Calculated properties

## IrAl (Pm-3m), S interstitial migration, under 1 bar each of H2S and H2, as if the solution stayed dilute and no compound formed
r2SCAN+rVV10 + harmonic transition-state theory on rescaled r2SCAN geometries and vibrations results
remark: not checked against measurements; the real crystal is probably full of vacancies, unlike this ideal one; the small cell strains the interstitial, raising its energy; the small cell strains the saddle, raising its energy
common logarithm of the permeability coefficient in atoms per metre per second at 100 °C: -85.1
common logarithm of the permeability coefficient in atoms per metre per second at 400 °C: -38.4
common logarithm of the permeability coefficient in atoms per metre per second at 800 °C: -16.7

## titanium monoaluminide (P4/mmm), H interstitial migration, no tunneling, in the fastest direction, within the (001) plane, under 1 bar of H2, as if the solution stayed dilute and no compound formed
r2SCAN + harmonic transition-state theory results
remark: not checked against measurements; run without spin, though r2SCAN would give the crystal moments; beyond the dilute limit, so only a formal value
common logarithm of the permeability coefficient in atoms per metre per second at 100 °C: 13.0

## cobalt monoaluminide (Pm-3m), S interstitial migration, under 1 bar of S2, as if the solution stayed dilute and no compound formed
PBEsol + harmonic transition-state theory on rescaled r2SCAN geometries and vibrations results
remark: not checked against measurements; run without spin, though r2SCAN would give the crystal moments; the small cell strains the interstitial, raising its energy; the small cell strains the saddle, raising its energy
common logarithm of the permeability coefficient in atoms per metre per second at 100 °C: -49.5
common logarithm of the permeability coefficient in atoms per metre per second at 400 °C: -19.6
common logarithm of the permeability coefficient in atoms per metre per second at 800 °C: -5.8

## nickel monoaluminide (Pm-3m), F interstitial migration, under 1 bar of F2, as if the solution stayed dilute and no compound formed
r2SCAN+rVV10 + harmonic transition-state theory on rescaled r2SCAN geometries and vibrations results
remark: not checked against measurements
common logarithm of the permeability coefficient in atoms per metre per second at 100 °C: 12.4
common logarithm of the permeability coefficient in atoms per metre per second at 400 °C: 15.0
common logarithm of the permeability coefficient in atoms per metre per second at 800 °C: 16.3

## Ti (P63/mmc), C migration by the interstitial mechanism, in the fastest direction, within the (001) plane, under 1 bar each of CH4 and H2, as if the solution stayed dilute and no compound formed
PBEsol + harmonic transition-state theory on rescaled r2SCAN geometries and vibrations results
remark: the same calculation in r2SCAN missed its lab check on diffusivities; beyond the dilute limit, so only a formal value
common logarithm of the permeability coefficient in atoms per metre per second at 100 °C: 14.6
common logarithm of the permeability coefficient in atoms per metre per second at 400 °C: 20.5
common logarithm of the permeability coefficient in atoms per metre per second at 800 °C: 23.6

## tantalum metal (Im-3m), F interstitial migration, under 1 bar each of HF and H2, as if the solution stayed dilute and no compound formed
RPBE + harmonic transition-state theory on rescaled r2SCAN geometries and vibrations results
remark: not checked against measurements
common logarithm of the permeability coefficient in atoms per metre per second at 100 °C: -10.0
common logarithm of the permeability coefficient in atoms per metre per second at 400 °C: 2.3
common logarithm of the permeability coefficient in atoms per metre per second at 800 °C: 8.1

## nickel monosilicide (Pnma), N interstitial migration, in the fastest direction, along [100], under 1 bar of N2, as if the solution stayed dilute and no compound formed
r2SCAN+rVV10 + harmonic transition-state theory on rescaled r2SCAN geometries and vibrations results
remark: not checked against measurements; one hop wasn't confirmed by a DFT saddle, so a barrier may be higher; reaching this path from the most stable site may cost more
common logarithm of the permeability coefficient in atoms per metre per second at 100 °C: -18.5
common logarithm of the permeability coefficient in atoms per metre per second at 400 °C: -2.6
common logarithm of the permeability coefficient in atoms per metre per second at 800 °C: 4.9

## Al3Sc (Pm-3m), H migration by the interstitial mechanism, no tunneling, under 1 bar of H2, as if the solution stayed dilute and no compound formed
RPBE + harmonic transition-state theory on rescaled r2SCAN geometries and vibrations results
remark: not checked against measurements
common logarithm of the permeability coefficient in atoms per metre per second at 100 °C: 6.2
common logarithm of the permeability coefficient in atoms per metre per second at 400 °C: 12.0
common logarithm of the permeability coefficient in atoms per metre per second at 800 °C: 14.7